Relaxed structures from a DFT study of an O vacancy near the interface of amorphous HfO2 on amorphous SiO2 (model 2)

They can include metastable forms and reference structures, such as a clean host or a free molecule. Learned potentials proposed many of the starting structures, and made any amorphous part.

A reaction's end (Hf40O149Si35), relaxed in r2SCAN:
224
Lattice="11 0 0 0 11 0 0 0 24.807" pbc="T T T"
Hf 7.718 1.787 0.312
O 4.971 9.384 0.436
O 7.26 8.031 0.483
O 2.437 9.901 0.458
Hf 1.406 0.736 0.67
O 0.725 7.7 0.712
O 8.715 3.35 1.043
Hf 6.628 4.514 1.089
O 5.31 6.171 1.13
Hf 8.615 9.285 1.285
O 4.514 3.854 1.411
Hf 10.525 4.215 1.471
Hf 4.516 1.877 1.611
O 0.287 2.22 1.624
Hf 3.348 5.559 1.609
O 8.216 0.238 1.72
Hf 5.407 8.03 1.829
O 3.373 7.759 1.948
O 6.51 2.327 1.98
O 1.543 4.505 2.14
Hf 1.556 8.71 2.163
O 0.651 10.665 2.229
O 9.876 8.536 2.513
O 2.745 1.258 2.575
O 7.368 5.299 2.664
O 6.832 9.223 2.835
O 5.119 0.333 2.884
O 10.233 5.492 2.995
Hf 7.067 0.357 3.372
Hf 0.664 1.396 3.526
O 1.148 7.248 3.572
O 3.255 5.662 3.653
O 5.408 7.208 3.905
Hf 1.256 5.169 4.015
Hf 10.109 7.309 4.032
O 2.296 9.638 4.149
Hf 3.617 0.198 4.291
O 0.017 3.205 4.363
Hf 7.181 5.532 4.559
O 7.548 1.783 4.69
O 10.195 0.767 4.759
O 8.243 7.302 4.826
O 7.893 10.142 4.915
O 1.98 1.317 5.035
O 5.504 4.429 5.001
Hf 6.462 8.605 5.006
O 4.457 1.892 5.066
O 4.987 10.012 5.225
O 10.726 8.89 5.264
O 8.122 4.076 5.403
Hf 4.244 6.008 5.402
O 10.979 5.98 5.492
O 2.429 4.533 5.636
Hf 9.445 2.596 5.652
Hf 6.178 2.676 5.962
Hf 1.665 8.967 5.957
O 6.252 6.67 6.133
Hf 9.483 10.366 6.126
Hf 2.903 2.728 6.217
O 3.055 7.496 6.194
O 2.829 10.408 6.847
O 6.054 0.909 7.046
O 6.342 8.931 7.034
O 8.926 1.086 7.095
O 10.024 3.799 7.215
O 4.534 3.137 7.259
Hf 0.078 5.561 7.393
O 8.92 8.948 7.534
O 0.333 10.122 7.465
Hf 4.876 10.263 7.522
O 4.383 5.692 7.625
O 7.16 3.262 7.748
Hf 7.477 7.361 7.744
O 1.004 7.541 7.734
O 1.835 2.164 7.776
O 9.4 6.478 8.043
O 1.844 5.025 8.237
Hf 2.984 6.861 8.329
Hf 1.728 0.19 8.652
Hf 7.313 1.24 8.717
Hf 10.491 8.569 8.742
Hf 5.335 4.157 8.805
O 7.017 5.543 8.787
O 3.954 8.635 8.771
Hf 8.728 4.283 8.928
O 3.646 0.536 9.05
O 6.092 10.59 9.123
Hf 1.51 3.402 9.485
O 10.721 4.595 9.492
O 7.159 8.072 9.513
O 5.895 2.363 9.715
O 8.846 2.42 9.655
O 0.547 1.538 9.769
O 3.518 3.472 9.958
O 1.703 9.57 10.024
O 10.245 10.01 10.176
O 8.053 0.14 10.388
O 2.92 6.755 10.384
O 10.742 7.416 10.408
O 5.174 5.348 10.467
Hf 9.857 0.98 10.842
Hf 4.444 1.367 10.793
O 8.654 5.372 10.768
Hf 3.505 8.714 10.824
Hf 6.571 9.603 10.807
Hf 6.831 6.462 10.925
O 1.488 4.486 11.25
O 4.61 10.351 11.227
O 5.334 7.969 11.272
Hf 10.627 5.412 11.405
Hf 3.472 5.008 11.592
Hf 0.256 8.976 11.719
O 2.707 1.637 11.769
O 7.931 8.059 11.818
O 9.983 3.397 11.975
O 5.98 1.262 12.14
O 0.387 0.377 12.224
O 2.151 8.991 12.621
O 8.671 1.35 12.716
O 4.761 3.901 12.71
O 0.355 7.03 12.733
O 6.522 5.872 12.794
Si 1.657 1.166 12.899
O 7.257 10.126 12.888
O 9.818 9.351 13.044
Si 7.141 0.764 13.065
Si 8.962 2.952 13.13
O 7.476 3.523 13.155
O 2.776 5.979 13.234
Si 8.314 8.838 13.159
Si 6.125 4.444 13.391
O 1.199 2.42 13.813
O 0.358 4.904 13.763
Si 1.319 6.249 13.822
O 2.41 0.192 13.964
Si 2.297 9.61 14.15
O 7.95 8.089 14.525
O 6.94 1.054 14.623
O 9.735 3.047 14.559
Si 0.303 3.492 14.583
O 3.625 8.948 14.745
O 5.972 4.485 15.009
O 1.03 9.31 15.14
O 1.333 6.812 15.35
O 8.264 5.694 15.689
O 5.891 9.867 15.663
Si 6.098 0.445 15.847
Si 8.463 7.314 15.85
O 4.64 1.16 15.997
O 0.869 3.841 16.047
O 9.993 7.739 16.045
Si 4.593 8.966 16.018
Si 0.57 8.055 16.085
Si 7.037 4.726 16.191
O 5.082 7.471 16.323
O 7.497 3.311 16.807
O 7.565 7.736 17.139
O 6.924 0.79 17.196
O 2.908 2.691 17.175
O 3.837 9.553 17.314
Si 4.31 1.926 17.423
O 6.281 5.455 17.428
Si 1.503 3.423 17.468
Si 6.123 7.051 17.491
O 0.909 8.309 17.653
Si 6.644 2.31 17.77
O 0.304 2.591 18.214
O 1.882 4.627 18.506
O 3.995 0.846 18.605
Si 3.62 10.289 18.737
O 5.543 7.472 18.901
Si 0.835 9.104 19.085
O 7.278 2.347 19.242
O 2.088 10.105 19.157
O 10.545 10.077 19.238
O 9.604 4.328 19.474
Si 10.609 3.037 19.618
O 4.539 9.659 19.898
Si 2.04 4.448 20.125
O 8.14 10.914 20.099
Si 8.114 1.507 20.331
O 9.7 1.886 20.268
Si 5.203 8.246 20.26
O 0.842 8.117 20.372
Si 9.458 10.025 20.438
O 3.497 3.872 20.538
O 7.848 6.22 20.463
O 9.051 8.479 20.486
O 0.856 3.425 20.594
Si 9.069 5.186 20.752
O 1.864 5.845 20.869
O 6.553 8.511 21.08
O 10.296 6.085 21.235
O 4.259 7.302 21.157
Si 7.907 7.659 21.231
Si 0.7 6.844 21.364
O 5.957 4.107 21.584
O 7.402 1.895 21.726
Si 4.381 3.947 21.894
O 8.565 4.205 21.94
O 10.021 10.431 21.897
Si 7.216 3.398 22.325
O 4.221 2.468 22.601
Si 4.305 6.879 22.723
O 3.952 5.269 22.753
O 8.241 7.507 22.812
O 0.865 7.148 22.934
O 3.89 10.738 23.202
O 5.79 6.998 23.315
O 3.468 8.072 23.482
Si 9.978 10.843 23.457
Si 4.24 1.256 23.658
O 8.849 0.952 23.786
O 0.407 0.482 23.851
O 6.902 3.248 23.909
Si 7.247 7.01 23.991
Si 3.692 9.477 24.278
Si 0.935 6.516 24.442
O 9.617 9.617 24.465
O 7.645 5.603 24.59
O 5.531 1.209 24.677
O 10.847 5.322 24.711
O 2.391 5.874 24.742
O 3.121 1.675 24.804

A reaction's end (HHf40O149Si35, net moment 1 μB), relaxed in HSE06:
225
Lattice="11 0 0 0 11 0 0 0 24.807" pbc="T T T"
Hf 7.732 1.794 0.298
O 4.968 9.384 0.437
O 2.442 9.901 0.446
O 7.257 8.04 0.475
Hf 1.419 0.737 0.667
O 0.739 7.7 0.705
O 8.741 3.343 1.029
Hf 6.632 4.513 1.091
O 5.317 6.168 1.147
Hf 8.622 9.289 1.258
O 4.512 3.858 1.409
Hf 10.541 4.215 1.466
Hf 4.53 1.883 1.595
O 0.305 2.219 1.628
Hf 3.353 5.56 1.613
O 8.205 0.233 1.709
Hf 5.411 8.03 1.827
O 6.518 2.358 1.938
O 3.383 7.762 1.95
O 1.552 4.509 2.142
Hf 1.569 8.71 2.155
O 0.667 10.665 2.225
O 9.86 8.534 2.502
O 2.762 1.251 2.568
O 7.377 5.276 2.672
O 6.823 9.221 2.839
O 5.141 0.367 2.891
O 10.25 5.49 2.994
Hf 7.083 0.337 3.379
Hf 0.671 1.393 3.524
O 1.145 7.257 3.562
O 3.251 5.67 3.657
O 5.419 7.197 3.909
Hf 1.255 5.173 4.012
Hf 10.112 7.315 4.021
O 2.308 9.643 4.152
Hf 3.63 0.205 4.284
O 0.017 3.196 4.358
Hf 7.177 5.526 4.56
O 7.546 1.772 4.686
O 10.199 0.767 4.757
O 8.243 7.29 4.812
O 7.903 10.127 4.911
O 1.993 1.32 5.027
O 5.499 4.428 5.003
Hf 6.466 8.596 5.006
O 4.458 1.888 5.081
O 4.996 10.012 5.22
O 10.732 8.894 5.258
O 8.093 4.053 5.415
Hf 4.244 6.002 5.405
O 10.984 5.988 5.485
Hf 9.441 2.591 5.645
O 2.431 4.525 5.627
Hf 6.181 2.676 5.967
Hf 1.67 8.966 5.952
O 6.259 6.67 6.133
Hf 9.489 10.364 6.125
Hf 2.91 2.726 6.219
O 3.05 7.489 6.197
O 2.832 10.399 6.857
O 6.343 8.926 7.034
O 6.058 0.911 7.055
O 8.929 1.086 7.082
O 10.017 3.804 7.203
O 4.54 3.144 7.256
Hf 0.073 5.559 7.385
O 8.93 8.94 7.527
O 0.336 10.118 7.462
Hf 4.883 10.262 7.527
O 4.379 5.692 7.627
O 0.998 7.537 7.734
O 1.844 2.159 7.779
O 7.152 3.26 7.765
Hf 7.478 7.361 7.751
O 9.392 6.464 8.034
O 1.838 5.025 8.229
Hf 2.979 6.858 8.326
Hf 1.73 0.187 8.652
Hf 7.307 1.247 8.725
Hf 10.496 8.572 8.741
Hf 5.33 4.155 8.812
O 7.011 5.545 8.79
O 3.952 8.631 8.769
Hf 8.726 4.285 8.922
O 3.642 0.525 9.062
O 6.093 10.591 9.129
Hf 1.509 3.406 9.482
O 10.72 4.593 9.481
O 7.183 8.073 9.521
O 8.849 2.417 9.649
O 5.884 2.359 9.719
O 0.554 1.539 9.768
O 3.514 3.48 9.963
O 1.704 9.558 10.023
O 10.255 10.014 10.172
O 8.059 0.14 10.382
O 2.929 6.757 10.381
O 10.742 7.422 10.404
O 5.179 5.34 10.477
Hf 9.86 0.977 10.834
Hf 4.446 1.352 10.799
O 8.657 5.38 10.751
Hf 3.511 8.714 10.815
Hf 6.581 9.602 10.811
Hf 6.832 6.464 10.925
O 1.485 4.494 11.239
O 4.619 10.343 11.234
O 5.341 7.97 11.255
Hf 10.625 5.416 11.392
Hf 3.472 5.01 11.593
Hf 0.261 8.975 11.715
O 2.715 1.627 11.779
O 7.919 8.062 11.832
O 9.971 3.424 11.98
O 5.99 1.254 12.131
O 0.388 0.377 12.216
O 2.147 8.993 12.628
O 8.676 1.36 12.71
O 4.759 3.922 12.73
O 0.349 7.019 12.724
O 6.54 5.869 12.793
Si 1.654 1.161 12.898
O 7.274 10.135 12.888
O 9.822 9.345 13.035
Si 7.15 0.771 13.061
Si 8.959 2.961 13.131
O 7.469 3.514 13.158
O 2.767 5.987 13.228
Si 8.319 8.843 13.165
Si 6.132 4.451 13.397
O 1.187 2.415 13.802
O 0.366 4.899 13.772
Si 1.312 6.249 13.819
O 2.396 0.192 13.97
Si 2.288 9.612 14.156
O 7.966 8.101 14.535
O 6.936 1.057 14.614
O 9.734 3.05 14.556
Si 0.303 3.486 14.582
O 3.616 8.96 14.757
O 5.995 4.5 15.013
O 1.025 9.315 15.148
O 1.313 6.822 15.34
O 8.271 5.713 15.712
O 5.882 9.883 15.663
Si 6.098 0.458 15.842
Si 8.466 7.331 15.865
O 4.644 1.171 16.003
O 0.871 3.814 16.047
H 3.526 5.181 15.999
Si 4.589 8.984 16.025
O 9.991 7.756 16.073
Si 0.567 8.063 16.091
Si 7.043 4.745 16.204
O 5.083 7.493 16.328
O 7.491 3.333 16.828
O 7.56 7.755 17.144
O 6.932 0.807 17.181
O 2.901 2.664 17.197
O 3.842 9.564 17.324
Si 4.313 1.921 17.433
O 6.276 5.475 17.428
Si 1.502 3.408 17.468
Si 6.121 7.068 17.493
O 0.921 8.311 17.655
Si 6.643 2.315 17.771
O 0.298 2.589 18.215
O 1.882 4.613 18.503
O 4.013 0.842 18.617
Si 3.623 10.292 18.748
O 5.542 7.483 18.902
Si 0.842 9.101 19.086
O 7.271 2.337 19.242
O 2.092 10.105 19.162
O 10.551 10.069 19.235
O 9.614 4.338 19.477
Si 10.61 3.042 19.616
O 4.535 9.657 19.909
Si 2.039 4.442 20.119
O 8.153 10.918 20.103
Si 8.117 1.509 20.328
O 9.697 1.895 20.26
Si 5.205 8.248 20.263
O 0.847 8.113 20.37
Si 9.472 10.032 20.441
O 3.492 3.867 20.537
O 7.861 6.233 20.459
O 9.056 8.492 20.507
O 0.857 3.421 20.591
Si 9.075 5.196 20.75
O 1.861 5.841 20.852
O 6.556 8.511 21.08
O 10.299 6.091 21.24
O 4.268 7.3 21.157
Si 7.911 7.666 21.234
Si 0.707 6.841 21.36
O 5.952 4.1 21.582
O 7.409 1.902 21.721
Si 4.377 3.944 21.89
O 8.559 4.214 21.929
O 10.048 10.448 21.888
Si 7.217 3.402 22.316
O 4.216 2.467 22.596
O 3.952 5.269 22.742
Si 4.309 6.877 22.719
O 8.231 7.506 22.815
O 0.883 7.136 22.928
O 3.898 10.738 23.198
O 5.787 6.984 23.322
Si 9.992 10.852 23.448
O 3.481 8.076 23.474
Si 4.244 1.255 23.649
O 8.854 0.945 23.774
O 0.413 0.496 23.852
O 6.917 3.256 23.901
Si 7.244 7.008 23.994
Si 3.699 9.478 24.272
Si 0.952 6.514 24.439
O 9.634 9.621 24.45
O 7.652 5.612 24.603
O 5.536 1.215 24.661
O 10.87 5.321 24.71
O 2.406 5.878 24.744
O 3.132 1.672 24.798

A reaction's end (HHf40O149Si35, net moment 1 μB), relaxed in HSE06:
225
Lattice="11 0 0 0 11 0 0 0 24.807" pbc="T T T"
O 3.127 1.686 0.014
Hf 7.737 1.761 0.304
O 4.958 9.406 0.449
O 2.43 9.906 0.449
O 7.234 8.046 0.473
O 0.798 7.658 0.623
Hf 1.415 0.738 0.686
O 8.746 3.323 1.012
Hf 6.652 4.505 1.088
O 5.339 6.163 1.171
Hf 8.615 9.262 1.296
O 4.563 3.836 1.459
Hf 10.558 4.2 1.458
Hf 4.531 1.857 1.619
O 0.297 2.214 1.648
O 8.238 0.218 1.714
Hf 3.389 5.537 1.653
Hf 5.398 8.04 1.831
O 6.543 2.262 1.981
O 3.375 7.748 1.951
Hf 1.534 8.679 2.122
O 1.567 4.487 2.158
O 0.661 10.655 2.23
O 9.923 8.497 2.47
O 2.755 1.245 2.581
O 7.402 5.231 2.681
O 6.828 9.226 2.83
O 5.12 0.33 2.908
O 10.259 5.474 2.982
Hf 7.074 0.372 3.358
Hf 0.66 1.382 3.539
O 1.145 7.239 3.551
O 3.25 5.665 3.686
O 5.416 7.203 3.913
Hf 1.253 5.16 4.019
Hf 10.115 7.298 4.023
O 2.288 9.635 4.151
Hf 3.612 0.19 4.303
O 0.008 3.187 4.373
Hf 7.173 5.524 4.56
O 7.538 1.781 4.696
O 10.187 0.761 4.767
O 8.233 7.295 4.768
O 7.889 10.139 4.905
O 1.98 1.317 5.04
O 5.493 4.434 5.008
Hf 6.466 8.604 5.008
O 4.448 1.888 5.081
O 4.972 9.993 5.241
O 10.716 8.885 5.254
O 8.091 4.063 5.427
Hf 4.245 6.01 5.424
O 10.972 5.982 5.484
O 2.413 4.524 5.646
Hf 9.429 2.589 5.654
Hf 1.655 8.964 5.947
Hf 6.166 2.68 5.973
O 6.267 6.675 6.139
Hf 9.47 10.36 6.124
Hf 2.9 2.727 6.226
O 3.035 7.489 6.203
O 2.815 10.406 6.846
O 6.343 8.93 7.038
O 6.037 0.913 7.054
O 8.911 1.079 7.087
O 10.005 3.799 7.214
O 4.528 3.156 7.261
Hf 0.061 5.552 7.389
O 8.924 8.929 7.53
O 0.32 10.117 7.457
Hf 4.866 10.255 7.521
O 4.373 5.704 7.638
O 0.981 7.532 7.736
O 1.831 2.17 7.787
O 7.135 3.268 7.77
Hf 7.465 7.364 7.771
O 9.372 6.45 8.034
O 1.826 5.027 8.243
Hf 2.96 6.86 8.332
Hf 1.707 0.196 8.638
Hf 7.283 1.248 8.723
Hf 10.491 8.578 8.747
Hf 5.317 4.163 8.826
O 6.994 5.549 8.809
O 3.93 8.637 8.762
Hf 8.71 4.294 8.928
O 3.615 0.53 9.057
O 6.068 10.589 9.125
Hf 1.494 3.41 9.5
O 10.707 4.606 9.48
O 7.175 8.08 9.541
O 8.823 2.421 9.644
O 5.854 2.357 9.713
O 0.53 1.541 9.757
O 3.502 3.491 9.976
O 1.677 9.56 10.012
O 10.235 10.016 10.174
O 8.037 0.139 10.369
O 2.92 6.764 10.386
O 10.735 7.429 10.413
O 5.175 5.335 10.509
Hf 9.838 0.981 10.821
Hf 4.4 1.371 10.787
O 8.645 5.402 10.769
Hf 3.488 8.728 10.808
Hf 6.553 9.619 10.815
Hf 6.815 6.482 10.955
O 1.471 4.517 11.245
O 4.585 10.359 11.23
O 5.316 7.984 11.25
Hf 10.615 5.446 11.384
Hf 3.453 5.032 11.618
Hf 0.245 8.997 11.727
O 2.665 1.684 11.774
O 9.982 3.405 11.917
O 7.887 8.095 11.862
O 5.933 1.277 12.118
O 0.372 0.375 12.205
O 2.145 9.01 12.622
O 8.628 1.373 12.668
O 0.317 7.042 12.746
O 4.72 3.975 12.8
O 6.501 5.928 12.837
Si 1.616 1.187 12.895
O 7.423 3.552 12.946
O 7.231 10.178 12.895
Si 7.097 0.813 13.05
Si 8.903 2.985 13.02
O 9.799 9.388 13.032
O 2.728 6.006 13.247
Si 8.292 8.902 13.177
Si 6.134 4.477 13.393
O 1.091 2.406 13.819
O 0.333 4.905 13.781
Si 1.273 6.26 13.839
O 2.405 0.226 13.941
Si 2.329 9.645 14.139
O 9.603 3.1 14.472
O 6.879 1.165 14.588
Si 0.178 3.484 14.562
O 7.943 8.221 14.576
O 3.687 9.028 14.713
O 6.176 4.414 15.013
O 1.097 9.336 15.159
O 1.274 6.825 15.364
O 8.361 5.837 15.669
O 5.868 10.037 15.745
Si 6.096 0.619 15.879
Si 8.494 7.449 15.882
O 4.671 1.369 16.05
Si 4.613 9.062 16.02
O 0.589 3.746 16.088
O 10.005 7.917 16.091
Si 0.597 8.109 16.109
Si 7.213 4.792 16.179
O 5.13 7.575 16.312
O 7.87 3.47 16.838
O 2.27 1.991 16.977
O 7.051 0.933 17.141
O 7.584 7.813 17.177
Si 3.854 1.934 17.34
O 3.786 9.605 17.29
Si 1.189 3.097 17.428
O 6.356 5.505 17.356
Si 6.15 7.09 17.472
H 4.307 3.266 17.724
O 0.968 8.33 17.674
Si 7.041 2.434 17.784
O 10.987 2.449 18.305
O 1.919 4.21 18.378
O 4.016 0.886 18.578
Si 3.642 10.325 18.731
O 5.529 7.429 18.891
Si 0.886 9.097 19.117
O 7.704 2.323 19.229
O 2.138 10.099 19.224
O 10.592 10.061 19.288
O 9.652 4.277 19.644
Si 10.58 2.945 19.793
O 4.628 9.692 19.828
Si 2.072 4.29 19.999
Si 5.215 8.255 20.225
O 8.211 10.889 20.229
O 0.871 8.088 20.384
Si 8.21 1.471 20.484
O 3.54 3.839 20.492
O 1.795 5.761 20.547
O 7.871 6.185 20.512
O 9.066 8.439 20.48
Si 9.522 9.969 20.497
O 0.946 3.283 20.599
O 9.781 1.854 20.654
Si 9.087 5.171 20.866
O 4.228 7.38 21.144
O 6.564 8.484 21.05
Si 7.915 7.643 21.234
O 10.304 6.089 21.332
Si 0.763 6.752 21.291
O 5.94 4.15 21.632
O 7.299 1.918 21.733
Si 4.357 3.968 21.878
O 8.543 4.204 22.043
O 10.107 10.309 21.957
Si 7.176 3.413 22.367
O 4.196 2.505 22.62
O 3.88 5.315 22.661
Si 4.285 6.911 22.695
O 8.214 7.529 22.823
O 1.09 6.959 22.85
O 3.882 10.763 23.205
O 5.767 6.963 23.306
O 3.483 8.098 23.487
Si 9.987 10.811 23.482
O 8.801 0.879 23.74
Si 4.231 1.28 23.661
O 0.376 0.517 23.889
O 6.881 3.249 23.95
Si 7.221 7.016 23.991
Si 3.693 9.5 24.279
Si 1.04 6.436 24.4
O 9.645 9.6 24.507
O 7.646 5.623 24.601
O 5.526 1.216 24.67
O 10.933 5.268 24.682
O 2.48 5.806 24.768

A reaction's end (Hf40O149Si35), relaxed in HSE06:
224
Lattice="11 0 0 0 11 0 0 0 24.807" pbc="T T T"
Hf 7.729 1.794 0.298
O 4.966 9.385 0.438
O 2.44 9.902 0.449
O 7.255 8.04 0.475
Hf 1.416 0.738 0.669
O 0.738 7.7 0.707
O 8.738 3.344 1.029
Hf 6.628 4.513 1.092
O 5.314 6.168 1.147
Hf 8.62 9.289 1.258
O 4.508 3.858 1.41
Hf 10.538 4.215 1.468
Hf 4.527 1.884 1.596
O 0.302 2.219 1.632
Hf 3.349 5.56 1.615
O 8.202 0.232 1.71
Hf 5.409 8.03 1.828
O 6.514 2.36 1.938
O 3.38 7.762 1.952
O 1.549 4.509 2.144
Hf 1.567 8.71 2.157
O 0.665 10.665 2.227
O 9.857 8.534 2.503
O 2.76 1.251 2.569
O 7.373 5.276 2.672
O 6.821 9.22 2.84
O 5.139 0.368 2.892
O 10.247 5.489 2.997
Hf 7.081 0.335 3.382
Hf 0.668 1.393 3.527
O 1.142 7.257 3.563
O 3.248 5.67 3.659
O 5.416 7.196 3.911
Hf 1.253 5.172 4.015
Hf 10.109 7.315 4.023
O 2.305 9.642 4.154
Hf 3.628 0.204 4.285
O 0.015 3.195 4.362
Hf 7.175 5.524 4.561
O 7.543 1.771 4.688
O 10.197 0.766 4.76
O 8.241 7.288 4.813
O 7.901 10.125 4.914
O 1.991 1.319 5.029
O 5.497 4.427 5.005
Hf 6.464 8.595 5.008
O 4.456 1.888 5.082
O 4.994 10.011 5.221
O 10.73 8.893 5.26
O 8.092 4.053 5.415
Hf 4.241 6 5.407
O 10.982 5.988 5.488
Hf 9.439 2.59 5.649
O 2.43 4.524 5.628
Hf 6.178 2.675 5.968
Hf 1.668 8.966 5.955
O 6.257 6.668 6.135
Hf 9.487 10.363 6.128
Hf 2.906 2.725 6.221
O 3.046 7.488 6.2
O 2.829 10.398 6.861
O 6.34 8.924 7.035
O 6.056 0.91 7.057
O 8.926 1.085 7.085
O 10.015 3.804 7.207
O 4.537 3.142 7.258
Hf 0.07 5.559 7.388
O 8.927 8.938 7.53
O 0.333 10.117 7.465
Hf 4.881 10.261 7.529
O 4.376 5.691 7.628
O 0.995 7.536 7.737
O 1.839 2.157 7.781
O 7.149 3.259 7.766
Hf 7.475 7.359 7.753
O 9.388 6.463 8.037
O 1.834 5.024 8.23
Hf 2.976 6.857 8.329
Hf 1.728 0.186 8.654
Hf 7.305 1.246 8.727
Hf 10.493 8.571 8.745
Hf 5.327 4.154 8.813
O 7.008 5.543 8.793
O 3.95 8.629 8.772
Hf 8.723 4.285 8.926
O 3.64 0.524 9.065
O 6.092 10.588 9.129
Hf 1.504 3.404 9.483
O 10.717 4.592 9.485
O 7.179 8.071 9.523
O 5.882 2.359 9.721
O 8.846 2.416 9.652
O 0.551 1.538 9.771
O 3.509 3.475 9.966
O 1.7 9.556 10.024
O 10.252 10.014 10.175
O 8.055 0.14 10.386
O 2.925 6.756 10.384
O 10.737 7.421 10.408
O 5.173 5.34 10.476
Hf 9.856 0.977 10.838
Hf 4.443 1.352 10.803
O 8.653 5.379 10.755
Hf 3.509 8.713 10.817
Hf 6.578 9.6 10.813
Hf 6.828 6.461 10.928
O 1.481 4.491 11.24
O 4.618 10.342 11.235
O 5.338 7.968 11.258
Hf 10.622 5.414 11.398
Hf 3.468 5.007 11.593
Hf 0.258 8.974 11.717
O 2.714 1.619 11.786
O 7.915 8.058 11.835
O 9.963 3.424 11.986
O 5.988 1.252 12.135
O 0.383 0.376 12.22
O 2.145 8.994 12.628
O 8.673 1.359 12.715
O 4.755 3.911 12.723
O 0.352 7.02 12.727
O 6.531 5.862 12.793
Si 1.65 1.158 12.903
O 7.271 10.131 12.888
O 9.818 9.342 13.037
Si 7.147 0.767 13.063
Si 8.955 2.96 13.139
O 7.464 3.512 13.177
O 2.768 5.977 13.234
Si 8.316 8.84 13.167
Si 6.121 4.445 13.4
O 1.187 2.416 13.803
O 0.36 4.899 13.766
Si 1.312 6.245 13.82
O 2.383 0.188 13.98
Si 2.281 9.607 14.159
O 7.963 8.099 14.537
O 6.934 1.047 14.618
O 9.736 3.048 14.562
Si 0.303 3.489 14.581
O 3.609 8.955 14.758
O 5.966 4.5 15.015
O 1.016 9.301 15.146
O 1.318 6.81 15.345
O 8.252 5.704 15.705
O 5.877 9.872 15.665
Si 6.094 0.447 15.844
Si 8.458 7.32 15.864
O 4.641 1.163 16.001
O 0.881 3.829 16.04
Si 4.582 8.975 16.025
O 9.987 7.733 16.073
Si 0.562 8.049 16.092
Si 7.024 4.739 16.2
O 5.069 7.482 16.329
O 7.479 3.325 16.816
O 7.551 7.744 17.143
O 6.927 0.797 17.184
O 2.917 2.696 17.18
O 3.836 9.561 17.322
Si 4.311 1.922 17.426
O 6.264 5.466 17.431
Si 1.51 3.421 17.462
Si 6.111 7.06 17.493
O 0.914 8.304 17.655
Si 6.638 2.308 17.767
O 0.308 2.598 18.205
O 1.886 4.624 18.5
O 3.987 0.848 18.608
Si 3.617 10.292 18.745
O 5.534 7.479 18.902
Si 0.838 9.095 19.086
O 7.272 2.338 19.236
O 2.09 10.096 19.164
O 10.549 10.067 19.234
O 9.615 4.34 19.471
Si 10.613 3.045 19.607
O 4.54 9.665 19.901
Si 2.042 4.446 20.117
O 8.154 10.919 20.1
O 9.7 1.895 20.247
Si 8.12 1.51 20.321
Si 5.203 8.253 20.26
O 0.842 8.111 20.371
Si 9.471 10.033 20.44
O 3.494 3.87 20.535
O 7.861 6.233 20.455
O 9.056 8.492 20.508
O 0.86 3.423 20.583
Si 9.075 5.195 20.746
O 1.862 5.842 20.855
O 6.554 8.511 21.075
O 10.298 6.088 21.24
O 4.262 7.311 21.157
Si 7.91 7.665 21.232
Si 0.705 6.839 21.362
O 5.952 4.099 21.581
O 7.413 1.903 21.715
Si 4.377 3.947 21.889
O 8.559 4.213 21.924
O 10.047 10.451 21.888
Si 7.218 3.401 22.313
O 4.212 2.47 22.597
O 3.952 5.273 22.739
Si 4.306 6.882 22.718
O 8.228 7.504 22.813
O 0.879 7.135 22.93
O 3.894 10.74 23.199
O 5.784 6.991 23.321
Si 9.99 10.852 23.448
O 3.476 8.078 23.476
Si 4.24 1.258 23.65
O 8.85 0.943 23.775
O 0.409 0.497 23.855
O 6.918 3.254 23.897
Si 7.24 7.008 23.993
Si 3.696 9.48 24.273
Si 0.949 6.514 24.441
O 9.632 9.62 24.449
O 7.645 5.611 24.6
O 5.532 1.217 24.662
O 10.866 5.322 24.713
O 2.403 5.876 24.745
O 3.128 1.674 24.799
